First-principles data

M11 gives a neutral vacancy on the Zr sublattice (VZr) (4-fold site) in tetragonal O8 Si1 Zr3 (I-42m, #121) (24-atom cell) (remark: doubtful) a computed largest energy gap near the Fermi level of 7.914 eV.
r2SCAN predicts that orthorhombic Al3 Ni2 Si1 Ta1 Ti1 (Pmm2, #25) has a N(E) within ~0.4 eV of E_F of 0.617 states/eV per atom, a Voigt–Reuss–Hill shear modulus of 63.62 GPa, a polycrystalline Young's modulus (Hill) of 168.1 GPa, a ν_H of 0.322, an isotropic aggregate V_P of 6.000 km/s and a polycrystalline transverse sound velocity of 3.078 km/s.
PBEsol predicts that monoclinic Mn1 S4 Ti2 (C2/m, #12) has a magnetic moment per atom of 0.46 Bohr magnetons per atom.
LDA gives a neutral vacancy on the Ge sublattice (VGe) in hexagonal Ca2 Cu3 Ge1 (P63/mmc, #194) (36-atom cell) a N(E) within ~0.4 eV of E_F of 0.431 states/eV per atom.
rMS-RPBEl gives the (11-20) surface plane of rhombohedral Ni1 Pt2 Si4 (R-3m, #166) (9.4 Å film) (remark: doubtful: it includes the strain energy of another functional's geometry) a surface energy γ of 1.34 J m-2.
PBEsol predicts that the (10-10) surface of NbCo (P63/mmc) (8.6 Å film) has a N(E) within ~0.2 eV of E_F of 1.285 states/eV per atom.
PBEsol predicts that the (10-10) surface plane of rhombohedral Ga1 Ni1 Rh2 Sc4 (R-3m, #166) (6.5 Å film) has a work function φ of 3.43 eV.
HSE06 predicts that triclinic In4 Pd5 Pt4 (P-1, #2) has a N(E) within ~0.4 eV of E_F of 0.320 states/eV per atom.
GAM gives neutral antisite Te on the I sublattice (TeI) in tetragonal Br4 I2 Rb2 Te1 (I4/m, #87) (36-atom cell) a cell spin magnetic moment of 1.002 Bohr magnetons and a maximum site-projected spin moment of 0.390 Bohr magnetons.
r2SCAN gives monoclinic Ag7 Cu2 In3 (Pm, #6) a N(E) within ~0.4 eV of E_F of 0.282 states/eV per atom.
LDA gives rhombohedral C6 Ge2 Si5 Sn3 (R3m, #160) a N(E) within ~0.4 eV of E_F of 0.133 states/eV per atom.
GFN1-xTB (tight binding) gives rhombohedral Nb2 S8 Ta1 W1 (R3m, #160) (remark: doubtful: it relaxed to a cell whose proportions differ from the given one's by over 8%) a N(E) within ~0.4 eV of E_F of 0.682 states/eV per atom.
vdW-DF3-opt1 gives tetragonal C1 Hf1 N1 Zr1 (P4mm, #99) a N(E) within ~0.4 eV of E_F of 0.243 states/eV per atom.
r2SCAN predicts that orthorhombic Ge3 Ru4 Si3 (C222, #21) has a computed bandgap energy of 0.41 eV.
PBEsol predicts that monoclinic Cu2 P1 S6 Sb1 (Cm, #8) has an atomic volume of 22.2 Å³ per atom.
SCAN+rVV10 gives an atomically thin sheet of monoclinic Nb1 S2 Se2 Sn1 (C2/m, #12) (2 layers) a work function φ of 5.63 eV.
LDA predicts that monoclinic Ba2 Ga2 Ge2 Pb1 Pt2 Sn1 (C2, #5) has a N(E) within ~0.4 eV of E_F of 0.383 states/eV per atom.
mBEEF gives tetragonal Hf3 Te2 (I4/mmm, #139) a N(E) within ~0.4 eV of E_F of 0.584 states/eV per atom.
LDA gives a sheet of Ni5GeS2 (I4/mmm) (2 layers) a N(E) within ~0.2 eV of E_F of 0.613 states/eV per atom.
WC predicts that orthorhombic Fe1 Mn2 Ni4 Pt1 (Cmmm, #65) has a magnetic moment per atom of 1.63 Bohr magnetons per atom.
AM05 gives a neutral vacancy on the Rh sublattice (VRh) (site 3 of 3) in orthorhombic Ni1 Rh5 Ta2 (Pbam, #55) (32-atom cell) a N(E) within ~0.4 eV of E_F of 0.686 states/eV per atom.
PBEsol predicts that a neutral Si vacancy (site 1 of 4) in Sn4Si4C5Ge3 (P1) (32-atom cell) has a N(E) within ~0.4 eV of E_F of 0.164 states/eV per atom.
HISS predicts that the (10-11) surface plane of rhombohedral Fe2 Sb3 (R-3c, #167) (10.4 Å film) (remark: doubtful: it includes the strain energy of another functional's geometry) has a surface energy γ of 0.11 J m-2.
HSEsol gives orthorhombic Ag2 Ga3 Sn3 (C222, #21) (remark: doubtful: it relaxed to a cell whose proportions differ from the given one's by over 8%) an atomic volume of 20.8 Å³ per atom.
r2SCAN gives the (100) surface plane of monoclinic Ba3 Sr1 (C2/m, #12) (12.2 Å film) a surface energy γ of 0.32 J m-2.
HSE06 predicts that Au2Ag (I4/mmm) has a computed bandgap energy of 0.00 eV.
MACE-MPA-0 (machine-learned potential) predicts that tetragonal Al3 Ir1 La1 (I4mm, #107) has a heat of formation of -0.71 eV per atom.
HSE06 gives Ta4WMn5 (P4/mmm) a computed bandgap energy of 0.00 eV.
HSE06 predicts that the (11-20) surface plane of NiAs-type niobium monosulfide (P63/mmc, #194) (4.9 Å film) has a work function φ of 3.50 eV.
rVV10 gives Nb4Sn8S12Se11Cl (P3m1) a N(E) within ~0.4 eV of E_F of 0.260 states/eV per atom.
HSE06 gives Zr8Ir5RhCo2 (Cm) a N(E) within ~0.4 eV of E_F of 0.464 states/eV per atom.
PET-OMat-S (machine-learned potential) predicts that LaCuNiGe2 (I-4m2) has a heat of formation of -0.62 eV per atom.